Simulation summary

bare wurtzite ZnO(10-10), N atom (in C2H6N; bonded to 2 C, and to 2 Zn of the surface) of the adsorbed product of the step ZrCp(NMe2)3 → Zr(C5H5)(NMe2)2* + NMe2*, coverage 0.75 per nm² by r2SCAN ΔSCF on r2SCAN+rVV10 geometries (remark: its lab check passed, but had no case like this; the product may have lower forms) → N 1s BE (vs. E_vac of the adsorbate-free surface, one-point calibration to experiment) 402.83 eV
ZnInGaO4 (space group R3m, rhombohedral), As substitutional on O, ordered configuration, O site (1 Ga, 3 Zn neighbors), charge state q = 0, 1 unpaired e⁻, n_def = 1 × 10²⁰ cm⁻³, isotropic average by r2SCAN + T-matrix and Boltzmann transport (remark: this method missed its lab check; leaves out scattering by the defect's spin or reorientation; the real, disordered material conducts heat much less well) → lattice thermal conductivity κL at 300 K in the mass-only approximation for defect scattering 22.3 W/m-K, κL (300 K, defect IFC perturbation only) 14.4 W/m-K
amorphous Ga-Zn-O with Ga:Zn = 5:1, O atom (bonded to 3 Ga; 1.56 Å from the defect) at an O vacancy holding two H (charge +2; as one H on metal and a hydroxyl; the missing O was bonded to 3 Ga; nearest metals Ga at 1.8 Å, Ga at 1.8 Å, Ga at 2.5 Å, Ga at 3.3 Å and Ga at 3.4 Å) by HSE06 on r2SCAN geometries (remark: such values missed their lab check; a learned potential made the glass; the sign means little, as η is near 1) → nuclear quadrupole coupling constant C_Q of ¹⁷O 3.79 MHz
Si adatom on Ni/Si-terminated δ-Ni2Si(101), without reconstruction, thermodynamically most stable termination by RPBE (remark: the same calculation in r2SCAN missed its lab check on pure metals' adatoms; a lower path may exist) → migration energy barrier transverse to [010] 1.22 eV, activation energy for diffusion perpendicular to [010] (formation + migration), stoichiometric crystal at 300 °C 1.53 eV
a-Ga2O3, O atom (bonded to 3 Ga; 3.59 Å from the defect) at an O vacancy holding one H (charge +1; as H on metal; the missing O was bonded to 3 Ga; nearest metals Ga at 1.7 Å, Ga at 2.1 Å, Ga at 2.3 Å, Ga at 3.3 Å and Ga at 3.3 Å) by LAK on r2SCAN geometries (remark: such values missed their lab check; a learned potential made the glass) → nuclear quadrupole coupling constant C_Q of ¹⁷O 5.42 MHz
clean rutile GeO2(110) slab, ordered monolayer of the alcohol C10H5F17O (R-OH → RO* + H*, R = 1H,1H,2H,2H-perfluorodecyl, H* on a surface anion), surface density 2.8 molecules per nm², 1 in each cell by r2SCAN+rVV10 on rev-vdW-DF2 geometries (remark: not checked against measurements; sensitive to the slab's thickness) → ΔE_rxn per molecule (vs uncoated surface + gas, negative if favourable) -2.46 eV
InAs (space group F-43m), (111) surface, 21.2 Å slab, with a stepped cut in a cell of 8.64 × 8.64 Å at 60°, on one of the slab's two faces, for the As atom 1.35 Å below the outermost atom by r2SCAN meta-GGA (remark: may depend on the slab's thickness) → q_Bader -0.81 e, shortest As-In interatomic distance 2.682 Å
GaSb, Sc substitutional on Ga, charge 0, atom: Sb with 3 Ga at 2.64 to 2.65 Å and 1 Sc at 2.81 Å, 2.8 Å from the defect by r2SCAN meta-GGA → net Bader charge on Sb in the ground state -0.66 e, Δq_Bader(Sb) relative to the pristine bulk -0.35 e
GaN, As substitutional on N adjacent to a Ca substitutional on Ga, charge 0, spin 1/2, about C3v symmetry, nucleus: Ga with 3 N at 1.91 to 1.95 Å and 1 As at 2.28 Å, 2.28 Å from the atom with the most spin, mean of 3 alike by HSE06 hybrid DFT → ⁶⁹Ga quadrupole coupling constant 20.2 MHz, quadrupolar asymmetry parameter ηQ 0.64, net spin within the atom's Voronoi cell 0.009 electrons, local s-channel spin population (PAW-sphere projection) -0.003 electrons, PAW-sphere p spin population of the atom -0.002 electrons, d-orbital spin population in the atom's PAW sphere 0.006 electrons
amorphous In-Ga oxide (In:Ga = 1:5), O atom (bonded to 1 In and 2 Ga; 2.37 Å from the defect) at interstitial H (charge +1; as a hydroxyl; nearest metals Ga at 2.5 Å, In at 2.6 Å, Ga at 2.6 Å, Ga at 2.7 Å and In at 2.8 Å) by HSE06 on r2SCAN geometries (remark: such values missed their lab check; a learned potential made the glass) → nuclear quadrupole coupling constant C_Q of ¹⁷O 4.92 MHz
zincblende SiGe (space group F-43m, cubic), Ga substitutional on Si adjacent to a H interstitial defect, alloy with ordered site occupancy, spin-only moment 1 μ_B at charge state -1, 0 μ_B at charge state -2, higher-energy metastable configuration at charge state -1 by DD-r2SCAN (remark: one charge is never the lowest (negative U); the pair isn't bound at some charges; depends on the cell's size) → ΔQ in the one-dimensional configuration coordinate diagram (-1/-2) 1.60 amu^½ Å, maximum atomic displacement between charge states -1 and -2 0.14 Å
amorphous 1:1:4 indium-gallium-zinc oxide, H atom (neighbours Zn at 1.78 Å (which has 4 O), In at 1.92 Å (4 O), Zn at 2.00 Å (3 O); nearest O at 2.51 and 2.66 Å) at an O vacancy holding two H (charge +2; as one H on metal and a hydroxyl; the missing O was bonded to 2 In and 2 Zn; nearest metals In at 1.9 Å, Zn at 2.1 Å, Zn at 2.2 Å, Ga at 3.1 Å and In at 3.2 Å) by HSE06 on r2SCAN geometries (remark: such values missed their lab check, which had only other elements; a learned potential made the glass; the sign means little, as η is near 1) → ²H NMR quadrupolar coupling parameter C_Q -0.041 MHz, ηQ 1